DFT results

We ran DFT-HSE06 on Ba2Si3O8 (dibarium trisilicate) (space group #4) (ε_biax = +1.5% in the (001) plane, all other strains zero) and found that its CBM effective mass is 0.46 m0.
When C24H15F6O8BiS8 (space group #2) is calculated with DFT (LDA), the CBM effective mass is 2.87 m0.